ωB97M-V//ωB97X-D3(BJ) run on gas-phase dissociative ionization e⁻ + ZrH(vinyl)3 → Zr(vinyl)3 + H⁺ + 2 e⁻ (remark: not checked against measurements) finished: thermochemical threshold at 0 K = 16.47 eV
B2GP-PLYP-D3(BJ)//ωB97X-D3(BJ) run on gas-phase dissociative attachment (e + Co(CF3)(CO)4 → CF3⁻ + Co(CO)4) (remark: not checked against measurements; the double hybrid and the other functionals disagree; spin-contaminated) finished: thermochemical threshold at 0 K = 1.36 eV
ωB97M-V//ωB97X-D3(BJ) run on the gas-phase dissociative ionization e⁻ + NbCl5(SMe2) → NbCl4(SMe2)⁺ + Cl + 2 e⁻ (remark: not checked against measurements) finished: thermochemical threshold at 0 K = 10.13 eV
B2GP-PLYP-D3(BJ)//ωB97X-D3(BJ) run on gas-phase dissociative electron attachment e⁻ + AlMe2(NC4H8) → AlMe2⁻ + NC4H8, ligand: pyrrolidino (remark: not checked against measurements) finished: thermochemical threshold at 0 K = 3.25 eV
CCSD(T)//ωB97X-D3(BJ) run on the gas-phase dissociative ionization e⁻ + SnCl2(NHMe2) → SnCl2 + HNMe2⁺ + 2 e⁻ (remark: not checked against measurements) finished: thermochemical threshold at 0 K = 9.50 eV
r2SCAN-D4//ωB97X-D3(BJ) run on gas-phase dissociative electron attachment e⁻ + Ti(OMe)3(OSiMe3) → Ti(OMe)2(OSiMe3) + OCH3⁻ (remark: not checked against measurements) finished: thermochemical threshold at 0 K = 2.72 eV
ωB97M-V//ωB97X-D3(BJ) run on gas-phase dissociative ionization e⁻ + LaH(tBu)2 → LaH(tBu) + tBu⁺ + 2 e⁻ (remark: not checked against measurements) finished: thermochemical threshold at 0 K = 9.12 eV
B2GP-PLYP-D3(BJ)//ωB97X-D3(BJ) run on the gas-phase ion-pair formation e⁻ + Te(OH)(OtBu) → Te(OH)⁻ + OtBu⁺ (rearranged) + e⁻ (remark: not checked against measurements) finished: thermochemical threshold at 0 K = 6.58 eV
r2SCAN-D4//ωB97X-D3(BJ) run on the gas-phase dissociative electron attachment e⁻ + Nb(iPr)Cl4 → Nb(iPr)Cl3⁻ + Cl (remark: not checked against measurements) finished: thermochemical threshold at 0 K = 1.43 eV
CCSD(T)//ωB97X-D3(BJ) run on gas-phase dissociative ionization e⁻ + SnHEt3 → SnEt3⁺ + H + 2 e⁻ (remark: not checked against measurements) finished: thermochemical threshold at 0 K = 9.39 eV
r2SCAN-D4//ωB97X-D3(BJ) run on Pt(CO)2⁺ + pyridine + 2 e⁻ channel of gas-phase electron-impact ionization of Pt(CO)2(py), py: pyridine (remark: not checked against measurements) finished: thermochemical threshold at 0 K = 10.08 eV
r2SCAN-D4//ωB97X-D3(BJ) run on the gas-phase dissociative electron attachment e⁻ + YEt2(NH2) → YEt(NH2) + C2H5⁻ (remark: not checked against measurements) finished: thermochemical threshold at 0 K = 2.98 eV
PBE0-D3(BJ)//ωB97X-D3(BJ) run on gas-phase ion-pair formation e⁻ + NbCl5(OMe2) → NbCl4(OMe2)⁺ + Cl⁻ + e⁻ (remark: not checked against measurements) finished: thermochemical threshold at 0 K = 6.61 eV
ωB97M-V//ωB97X-D3(BJ) run on gas-phase electron-impact dissociative ionization Cr(CO)5(N2) + e⁻ → N2⁺ + Cr(CO)5 + 2e⁻ finished: thermochemical threshold at 0 K = 16.75 eV
PBE0-D3(BJ)//ωB97X-D3(BJ) run on the gas-phase dissociative electron attachment e⁻ + TiPh(OMe)3 → TiPh(OMe)2 + OCH3⁻ (remark: not checked against measurements) finished: thermochemical threshold at 0 K = 2.74 eV
CCSD(T)//ωB97X-D3(BJ) run on gas-phase dissociative ionization e⁻ + InMe2(iBu) → InMe(iBu) + CH3⁺ + 2 e⁻ (remark: not checked against measurements) finished: thermochemical threshold at 0 K = 12.53 eV